Simulation summary

rSCAN gives Ag2 Al1 Cu1 (Imm2) (same cell size and shape as Ag₂CuIn) a D(E) averaged from about 0.2 eV below to about 0.2 eV above EF of 0.298 states/eV per atom and a ⟨vF⟩ of 11.85 10⁵ m/s.
PBEsol+SOC predicts that Al1 Ba2 Ca1 (P4/mmm) has a D(E) averaged from about 0.2 eV below to about 0.2 eV above EF of 0.933 states/eV per atom and a ⟨vF⟩ of 2.902 10⁵ m/s.